1. bilayer of SnSSe (S-Sn-Se from the bottom) on GaSe midway between AbbA BaC and AbbA CbA stacking, sites lettered from the bottom, anions in capitals, strained to a common lattice: optB86b-vdW (remark: not checked against measurements; sensitive to the choice of valence shells) energy difference from the AbbA BaC stacking order 13.71 meV per unit cell, perpendicular distance between facing atomic planes of neighbouring layers 3.164 angstrom